DFT results

- gas-phase dissociation RhCp(CO)(CNMe)⁺ → RhCp(CNMe)⁺ + CO, CNMe: methyl isocyanide: ωB97M-V//ωB97X-D3(BJ) (remark: not checked against measurements; far from the other functionals) dissociation energy D_0 1.58 eV
- gas-phase dissociation i-C3F7I⁻ → CF3CFI⁻ + CF3, parent molecule: heptafluoro-2-iodopropane: ωB97M-V//ωB97X-D3(BJ) (remark: not checked against measurements) dissociation energy D_0 3.32 eV
- gas-phase dissociation AlMe2(nPr)⁻ → AlMe2 + nPr⁻: ωB97M-V//ωB97X-D3(BJ) (remark: not checked against measurements; the ion is at best metastable) dissociation energy D_0 3.35 eV
- unimolecular decomposition Al(SH)3⁻ → SH + Al(SH)2⁻ in vacuum: ωB97M-V//ωB97X-D3(BJ) (remark: not checked against measurements) dissociation energy D_0 2.66 eV
- WF5 + NH2⁺ product channel in the gas-phase dissociation of WF5(NH2)⁺: ωB97M-V//ωB97X-D3(BJ) (remark: not checked against measurements) dissociation energy D_0 4.06 eV
- gas-phase dissociation MoCp2Me⁻ → MoCp2⁻ + CH3: ωB97M-V//ωB97X-D3(BJ) (remark: not checked against measurements) dissociation energy D_0 1.99 eV
- AlH(NH2)⁻(g) → Al(NH2)(g) + H⁻(g): ωB97M-V//ωB97X-D3(BJ) (remark: not checked against measurements) dissociation energy D_0 1.86 eV
- the gas-phase dissociation B(tBu)Cl2⁺ → B(tBu)Cl + Cl⁺: ωB97M-V//ωB97X-D3(BJ) (remark: not checked against measurements) dissociation energy D_0 8.66 eV
- anion dissociation (PtF4⁻ → PtF3⁻ + F, gas phase): ωB97M-V//ωB97X-D3(BJ) (remark: not checked against measurements) dissociation energy D_0 4.34 eV
- gas-phase dissociation AlPhCl⁻ → AlPh⁻ + Cl: ωB97M-V//ωB97X-D3(BJ) (remark: not checked against measurements) dissociation energy D_0 5.22 eV
- the gas-phase dissociation SbBr3⁺ → SbBr2 + Br⁺: ωB97M-V//ωB97X-D3(BJ) (remark: not checked against measurements) dissociation energy D_0 4.64 eV
- gas-phase dissociation ZnCl(NEt2)⁻ → ZnCl + NEt2⁻: ωB97M-V//ωB97X-D3(BJ) (remark: not checked against measurements) dissociation energy D_0 2.71 eV
- anion dissociation (MoCl2Br3⁻ → MoCl2Br2⁻ + Br, gas phase): ωB97M-V//ωB97X-D3(BJ) (remark: not checked against measurements; unsure, as CCSD(T) disagrees) dissociation energy D_0 2.42 eV
- PO2Br⁺ → Br⁺ + PO2 in the gas phase: ωB97M-V//ωB97X-D3(BJ) (remark: not checked against measurements) dissociation energy D_0 2.70 eV
- the gas-phase dissociation SiH2(PMe3)⁺ → SiH2 + PMe3⁺: ωB97M-V//ωB97X-D3(BJ) (remark: not checked against measurements) dissociation energy D_0 2.68 eV
- gas-phase dissociation SnCl2(thf)⁻ (in loosely held pieces) → SnCl2⁻ + THF, thf: tetrahydrofuran: ωB97M-V//ωB97X-D3(BJ) (remark: not checked against measurements) dissociation energy D_0 0.35 eV
- gas-phase dissociation SiMe2(OH)⁻ → SiMe(OH) + CH3⁻: ωB97M-V//ωB97X-D3(BJ) (remark: not checked against measurements) dissociation energy D_0 3.05 eV
- gas-phase dissociation VMe4⁻ → VMe3⁻ + CH3: ωB97M-V//ωB97X-D3(BJ) (remark: not checked against measurements) dissociation energy D_0 2.73 eV
- gas-phase dissociation Ga(vinyl)⁻ → Ga⁻ + C2H3: ωB97M-V//ωB97X-D3(BJ) (remark: not checked against measurements; an atom's spin-orbit lowering may be too small; more diffuse functions might bind the anion more; the ion is at best metastable) dissociation energy D_0 2.85 eV
- WCl(OH)⁺ → Cl⁺ + W(OH) in the gas phase: ωB97M-V//ωB97X-D3(BJ) (remark: not checked against measurements; a ground state's spin is unsure) dissociation energy D_0 10.18 eV
- gas-phase dissociation Pd(allyl)(NH2)⁻ → Pd(NH2) + allyl⁻: ωB97M-V//ωB97X-D3(BJ) (remark: not checked against measurements; unsure, as CCSD(T) disagrees) dissociation energy D_0 2.76 eV
- YH2⁻(g) → YH(g) + H⁻(g): ωB97M-V//ωB97X-D3(BJ) (remark: not checked against measurements) dissociation energy D_0 2.63 eV
- the gas-phase dissociation MoMeF5⁻ → MoF5⁻ + CH3: ωB97M-V//ωB97X-D3(BJ) (remark: not checked against measurements) dissociation energy D_0 1.31 eV
- gas-phase dissociation Sn(OH)(acac)⁻ → Sn(acac)⁻ + OH, acac: acetylacetonato: ωB97M-V//ωB97X-D3(BJ) (remark: not checked against measurements; a ground state's spin is unsure) dissociation energy D_0 4.22 eV
- gas-phase dissociation TiCp2Me2⁺ → TiCpMe2⁺ + Cp: ωB97M-V//ωB97X-D3(BJ) (remark: not checked against measurements) dissociation energy D_0 2.22 eV
- gas-phase dissociation ZrMe3⁻ → ZrMe2 + CH3⁻: ωB97M-V//ωB97X-D3(BJ) (remark: not checked against measurements; a ground state's spin is unsure) dissociation energy D_0 3.61 eV
- [Au(PH3)]⁻ → PH3 + Au⁻ (gas phase): ωB97M-V//ωB97X-D3(BJ) (remark: not checked against measurements) dissociation energy D_0 0.20 eV
- gas-phase Cl-loss channel [WClBr2]⁺ → [WBr2]⁺ + Cl: ωB97M-V//ωB97X-D3(BJ) (remark: not checked against measurements; a ground state's spin is unsure) dissociation energy D_0 4.22 eV
- gas-phase dissociation Nb(NtBu)Cl3⁺ → NbCl3⁺ + NtBu: ωB97M-V//ωB97X-D3(BJ) (remark: not checked against measurements) dissociation energy D_0 4.18 eV
- ZrCl4⁻(g) → ZrCl3(g) + Cl⁻(g): ωB97M-V//ωB97X-D3(BJ) (remark: not checked against measurements) dissociation energy D_0 2.96 eV
- PH2Cl⁺ → Cl⁺ + PH2 in the gas phase: ωB97M-V//ωB97X-D3(BJ) (remark: not checked against measurements) dissociation energy D_0 6.69 eV
- the gas-phase dissociation TiCl2(NMe2)2⁻ → TiCl(NMe2)2 + Cl⁻: ωB97M-V//ωB97X-D3(BJ) (remark: not checked against measurements) dissociation energy D_0 2.43 eV